First-principles data

r2SCAN+SOC gives Au₆CuAl₂ (Fmmm, #69) a density of states within about 0.4 eV of the Fermi energy of 0.289 states/eV per atom.
r2SCAN+SOC gives ScZrTe (P4/nmm, #129) a density of states within about 0.2 eV of the Fermi energy of 0.645 states/eV per atom.
DFT (r2SCAN) gives Si_{N} (site 1 of 8) in ScInN₂ (R3m, #160) (1 in every 24 substituted) (remark: doubtful: the moment doesn't fit the electron count, so bands are partly filled on this k-mesh) a net spin magnetisation per cell of 0.840 μ_B and a maximum site-projected spin moment of 0.246 μ_B.
DFT-PBEsol predicts that RbK₂TeH (P4/mmm, #123) has an average electronic part of the relative permittivity of 3.983 and a static refractive index n(0) averaged over directions of 1.996.
PET-MAD-S 1.6 (machine-learned potential) gives Gaᵢ (q = 0) in Zr₂Cu₂Ga₃ (P2₁/m, #11) (28-atom simulation cell, with respect to the elemental phases) an energy of formation of 1.44 eV.
hybrid DFT (HSE06) predicts that the (110) surface plane of TaWGe₂Si₂ (P4/mmm, #123) (d_slab = 11.6 Å) (remark: doubtful) has a density of states within about 0.2 eV of the Fermi energy of 0.447 states/eV per atom.
hybrid DFT (HSE06) predicts that the (110) surface plane of BeCu (Pm3̄m, #221) (d_slab = 15.1 Å) has a density of states within about 0.2 eV of the Fermi energy of 0.240 states/eV per atom.
DFT-PBEsol gives the (010) surface plane of Ag₂SnSSe₂ (Cmc2₁, #36) (d_slab = 7.2 Å) an EA of 4.71 eV.